Simulation summary

Ge(100)-p(2×2) (bare surface, buckled dimers), BCl3 adsorbed, 1.28 nm² surface unit cell | r²SCAN+rVV10 (remark: the adsorbed molecule has a nearly broken bond) | shortest B–Ge distance between the molecule and the surface (B in the molecule, Ge in the surface): 2.10 Å | shortest Cl–Ge distance between the molecule and the surface (Cl in the molecule, Ge in the surface): 2.41 Å | largest B-Cl bond stretch on adsorption: 25 %